First-principles data

O_i migration in TiSi (Pnma) was studied in r2SCAN+rVV10 on rescaled r2SCAN geometries (remark: not checked against measurements), where its diffusion barrier along [010] without ZPE correction equals 0.68 eV and its diffusion barrier along [010] with r2SCAN zero-point correction equals 0.67 eV.
O_i migration in RhSi (Pnma) was studied in r2SCAN+rVV10 on rescaled r2SCAN geometries (remark: not checked against measurements), where its diffusion barrier along [010] without ZPE correction equals 0.13 eV and its diffusion barrier along [010] with r2SCAN zero-point correction equals 0.10 eV.
F_i migration in NiSi (Pnma) (path involves Si kick-out, forming F_Si) was studied in r²SCAN (remark: not checked against measurements), where its diffusion barrier along [010] without ZPE correction equals 0.69 eV and its migration energy Em along [010] including zero-point energy equals 0.66 eV.
O_i migration in Ni2Si (Pnma) was studied in RPBE on rescaled r2SCAN geometries (remark: not checked against measurements), where its diffusion barrier along [010] without ZPE correction equals 0.80 eV and its diffusion barrier along [010] with r2SCAN zero-point correction equals 0.80 eV.